First-principles data

1. TaSiC2 [P3m1], (0001) in-plane biaxial strain of -0.5%: GGA-PBE near-Fermi-level density of states (DOS, window half-width ≈ 0.4 eV) 0.345 states/eV per atom, strain-induced change in total energy 0.866 meV per atom, average of the two in-plane principal stresses (tension taken as positive) -2.086 GPa
2. Na5In3O4 [Pmm2], +0.5% [010] uniaxial strain: revPBE (remark: doubtful) near-Fermi-level density of states (DOS, window half-width ≈ 0.4 eV) 0.125 states/eV per atom
3. Ta4Ru2C3N3 [P-62m], +3% biaxial strain in the (10-10) plane: GGA-PBE (remark: doubtful) near-Fermi-level density of states (DOS, window half-width ≈ 0.4 eV) 0.557 states/eV per atom
4. Al10Cu4Ru [R-3m]: AM05 near-Fermi-level density of states (DOS, window half-width ≈ 0.4 eV) 0.340 states/eV per atom
5. AuCoAs2S2 [P21], (010) in-plane biaxial strain of -1.5%: optB88-vdW near-Fermi-level density of states (DOS, window half-width ≈ 0.4 eV) 0.501 states/eV per atom
6. NbZrHf2S8 [P-3m1]: PBE+D3(BJ) near-Fermi-level density of states (DOS, window half-width ≈ 0.4 eV) 0.218 states/eV per atom
7. MoW3GeSi7 [Pmm2], [001], [010] shear strain component = +2.25%: r²SCAN near-Fermi-level density of states (DOS, window half-width ≈ 0.4 eV) 0.110 states/eV per atom, strain-induced change in total energy 4.520 meV per atom, shearing stress (τ) 4.729 GPa
8. Co2Pt3Fe [Pmmm]: GGA-PBE (remark: doubtful: the average over energy may be far from the value at the Fermi level itself, and can even change the other way) near-Fermi-level density of states (DOS, window half-width ≈ 0.4 eV) 1.072 states/eV per atom, spin polarization around the Fermi energy -55.89 %
9. W5Ge3 [P63/mcm], at the lattice parameters of Ta5Ge3: GGA-PBEsol near-Fermi-level density of states (DOS, window half-width ≈ 0.4 eV) 0.767 states/eV per atom
10. AlMo4Se8 [F-43m]: GGA-PBE near-Fermi-level density of states (DOS, window half-width ≈ 0.4 eV) 0.376 states/eV per atom, spin polarization around the Fermi energy -26.40 %, maximum local spin moment 0.205 μ_B
11. Cr2Sc [P63/mmc]: BLYP near-Fermi-level density of states (DOS, window half-width ≈ 0.4 eV) 1.393 states/eV per atom
12. Ti4CuLiS8 [F-43m], under uniaxial strain of +2% in the [111] direction, other dimensions fixed: GGA-PBEsol (remark: doubtful) near-Fermi-level density of states (DOS, window half-width ≈ 0.4 eV) 0.499 states/eV per atom